Compound  Symmetry  Theory  Result
Yb4YO(BO3)3  Cm  DFT (r2SCAN)  occupation n_2p per B atom 1.1; occupied B 2p band centre relative to the VBM -9.05 eV; occupation n_2p per O atom 4.9; occupied O 2p band centre relative to the VBM -7.24 eV
Ca2SnBi6  C2/m  r2SCAN+rVV10  occupation n_6p per Bi atom 3.4; mean energy of the filled bismuth 6p states measured from the Fermi level -2.40 eV
C10H10Br2N2O3  #2  r2SCAN+rVV10  occupation n_2p per C atom 2.6; occupied C 2p band centre relative to the VBM -5.74 eV; occupation n_1s per H atom 0.6; occupied H 1s band centre relative to the VBM -5.95 eV; occupation n_2p per O atom 4.5; occupied O 2p band centre relative to the VBM -4.08 eV
Cs2MoO2S2  #14  r2SCAN+rVV10  occupation n_3p per S atom 4.8; occupied S 3p band centre relative to the VBM -1.06 eV
CaIrGa2Al2  #51  DFT (r2SCAN)  occupation n_3p per Al atom 2.1; mean energy of the filled aluminum 3p states measured from the Fermi level -4.03 eV
BaCuGa2Si  #44  DFT (r2SCAN)  occupation n_4p per Ga atom 2.4; mean energy of the filled gallium 4p states measured from the Fermi level -3.27 eV; occupation n_3p per Si atom 3.2; mean energy of the filled silicon 3p states measured from the Fermi level -2.89 eV
SrSnSi  #12  DFT (r2SCAN)  occupation n_5s per Sn atom 1.5; mean energy of the filled tin 5s states measured from the Fermi level -7.70 eV; occupation n_5p per Sn atom 3.0; mean energy of the filled tin 5p states measured from the Fermi level -2.89 eV; occupation n_3p per Si atom 3.3; mean energy of the filled silicon 3p states measured from the Fermi level -3.16 eV
LiReBr6  #12  r2SCAN+rVV10  occupation n_5d per Re atom 5.1; mean energy of the filled rhenium 5d states measured from the Fermi level -3.43 eV; occupation n_4p per Br atom 5.3; mean energy of the filled bromine 4p states measured from the Fermi level -2.36 eV
Cu9In11Se20  I-4  r2SCAN+rVV10  occupation n_3d per Cu atom 9.8; occupied Cu 3d band centre relative to the VBM -2.59 eV; occupation n_5s per In atom 1.1; occupied In 5s band centre relative to the VBM -6.84 eV; occupation n_5p per In atom 1.5; occupation n_4p per Se atom 4.6
CaFeF5  #14  r2SCAN+U  occupation n_3d per Fe atom 5.5; occupied Fe 3d band centre relative to the VBM -5.11 eV; occupation n_2p per F atom 5.7; occupied F 2p band centre relative to the VBM -2.17 eV
SrGa2Se4  Cccm  r2SCAN+rVV10  occupation n_4s per Ga atom 1.0; occupied Ga 4s band centre relative to the VBM -6.64 eV; occupation n_4p per Ga atom 1.7; occupation n_4p per Se atom 4.7; occupied Se 4p band centre relative to the VBM -1.86 eV
SrNiAl4Si2  #123  DFT (r2SCAN)  occupation n_3d per Ni atom 8.9; mean energy of the filled nickel 3d states measured from the Fermi level -2.87 eV; occupation n_3p per Al atom 2.2; mean energy of the filled aluminum 3p states measured from the Fermi level -4.25 eV; occupation n_3p per Si atom 3.3; mean energy of the filled silicon 3p states measured from the Fermi level -3.85 eV
α-chromium tetrafluoride  -  r2SCAN+U+rVV10  occupation n_3d per Cr atom 3.7; occupied Cr 3d band centre relative to the VBM -3.39 eV; occupation n_2p per F atom 5.5; occupied F 2p band centre relative to the VBM -3.37 eV
NdRu2P2  I4/mmm  DFT (r2SCAN)  occupation n_5d per Nd atom 2.2; mean energy of the filled neodymium 5d states measured from the Fermi level -3.10 eV; occupation n_4d per Ru atom 7.4; mean energy of the filled ruthenium 4d states measured from the Fermi level -3.27 eV; occupation n_3p per P atom 3.4; mean energy of the filled phosphorus 3p states measured from the Fermi level -5.10 eV
SrZrAs2  R3m  r2SCAN+rVV10  occupation n_4d per Zr atom 2.7; occupation n_4s per As atom 1.7; mean energy of the filled arsenic 4s states measured from the Fermi level -10.45 eV; occupation n_4p per As atom 4.2; mean energy of the filled arsenic 4p states measured from the Fermi level -2.40 eV
Ca8Zn3CoSi8O28  P-4  r2SCAN+U  occupation n_3d per Zn atom 9.9; occupied Zn 3d band centre relative to the VBM -4.54 eV; occupation n_3d per Co atom 7.2; occupied Co 3d band centre relative to the VBM -2.25 eV; occupation n_3p per Si atom 0.9; occupied Si 3p band centre relative to the VBM -5.05 eV